Simulation summary

Compound & Symmetry & System & Method & Result \\
\hline
YB6 & Pm-3m & Er substituting for Y, 1 in 4 & GGA-PBEsol & unit-cell parameter a 4.079 Å; average distance from the dopant site to its 24 nearest neighbors 2.996 Å; lattice volume change on a per-atom basis 0.243 % \\
Nb₅S₂ & I4/mmm & neutral interstitial O (Oᵢ), supercell of 35 atoms & r²SCAN & largest displacement magnitude among host-lattice atoms 0.351 Å \\
GaIrY & Pnma & (001) slab, 11.5 Å thick & r2SCAN+SOC & DOS near EF (about ±0.2 eV) 0.625 states/eV per atom \\
Al₂CoRh & Fm3̄m & - & HSE & DOS near EF (about ±0.4 eV) 0.226 states/eV per atom \\
Al₄CuRh₃ & Pmmm & neutral Al antisite on the Cu site (Al(Cu)), supercell of 32 atoms & r²SCAN & average outward movement of the atoms coordinating the defect site 0.090 Å; largest displacement magnitude among host-lattice atoms 0.136 Å \\
Pt2Au3Ag2 & C2/m & (001) surface, 17.0 Å film & r2SCAN+SOC & DOS near EF (about ±0.2 eV) 0.411 states/eV per atom \\
RaGa2Br6 & R3 & sheet, 1 layer & mTASK & electron affinity 2.33 eV \\
Ni₃C (trinickel carbide) & P6₃22 & (112̄0) slab, 11.3 Å thick & HSE & E_vac − EF 4.61 eV \\
BaS₆ & C2/c & - & r²SCAN & E_form -0.65 eV per atom \\
ordered BaSr₀.₇₅Ca₀.₂₅Bi & I4̄2m & - & PET-OMat-S (machine-learned potential) & Debye temperature ΘD from the average sound velocity 142.0 K \\
Hf3ZrCo4Ni4In4 & P-43m & - & DFT-LDA & DOS near EF (about ±0.4 eV) 0.795 states/eV per atom; spin polarization P close to the Fermi level -5.82 %; highest spin moment of any atom 0.361 Bohr magnetons \\
AuNiV₂ & P4/mmm & neutral vanadium antisite on the Ni site, supercell of 32 atoms & r²SCAN & DOS near EF (about ±0.4 eV) 0.905 states/eV per atom; spin polarization P close to the Fermi level 3.10 %; highest spin moment of any atom 1.645 Bohr magnetons \\